First-principles data

GGA-PBEsol run on AsB₅Bi₂P₂ (No. 5) (remark: doubtful) finished: electron effective mass = 0.28 electron masses
GLLB-SC run on GeMg₂P₄Si (No. 82) (remark: doubtful) finished: electron effective mass = 0.63 electron masses
WC run on Au₂CdS₃SeSn (No. 8) (remark: doubtful: the gap is so narrow that the bands may be inverted) finished: electron effective mass = 0.24 electron masses
TASK run on Br₆SeTl₂ (No. 87) finished: electron effective mass = 0.67 electron masses
vdW-DF2 run on AlCuInLiS₃Te (No. 1) finished: electron effective mass = 0.21 electron masses
HISS run on CaGa2S2Te2 (C2) finished: electron effective mass = 0.50 electron masses
SCAN+rVV10 run on Br₂Cl₂InO₄Sc₃ (No. 42) finished: electron effective mass = 0.75 electron masses
LMBJ run on Sc2S2Te (Immm) finished: electron effective mass = 0.96 electron masses
mTASK run on InLaTe₂ (No. 160) finished: electron effective mass = 0.65 electron masses
HISS+SOC run on Al₄In₃P₇ (No. 160) finished: electron effective mass = 0.34 electron masses
r²SCAN run on Na4GaBr5 (I4/m) finished: electron effective mass = 0.43 electron masses
r2SCAN+rVV10 run on As₂AuCs₄Cu (No. 12) finished: electron effective mass = 0.39 electron masses
r2SCAN+rVV10 run on LuO₆TaZr (No. 102) finished: electron effective mass = 1.58 electron masses
r²SCAN run on Al₅As₃Sb₂ (No. 119) finished: electron effective mass = 0.31 electron masses
SOGGA run on BiBr₆CsMg (No. 149) finished: electron effective mass = 0.93 electron masses
mBJ run on Al₅As₄Sb (No. 119) finished: electron effective mass = 0.40 electron masses
GGA-PBEsol run on Lu5TlWO12 (P1) (remark: doubtful) finished: electron effective mass = 0.84 electron masses
r²SCAN run on Al₃As₂GaSb₂ (No. 5) finished: electron effective mass = 0.17 electron masses
GGA-PBEsol run on LuInV2O8 (I-4) (remark: doubtful) finished: electron effective mass = 1.41 electron masses
BEEF-vdW run on SSc₄SeTe₄ (No. 6) (remark: doubtful) finished: electron effective mass = 0.71 electron masses
r2SCAN+SOC run on Ag₂Cu₂Te₄Ti (No. 121) finished: electron effective mass = 1.10 electron masses
GGA-PBEsol run on CsCa2TaO5 (Immm) finished: electron effective mass = 0.87 electron masses
r²SCAN run on CdSbScTe (No. 160) finished: electron effective mass = 0.54 electron masses
r²SCAN run on FeLi₃Nb₃Os₂Sn₃ (No. 44) (remark: doubtful) finished: electron effective mass = 0.39 electron masses